Simulation summary

When Ba1 Ni2 Si4 (I4/mmm, tetragonal) is calculated with DFT-PBE, the ΔEf is -0.31 eV atom⁻¹.
We ran r2SCAN+U on Al4 K1 Mn1 O9 Rb1 (C2/m, monoclinic) and found that its mass density is 3.80 g/cm3 and its energy relative to the most stable decomposition products is 4 meV per atom.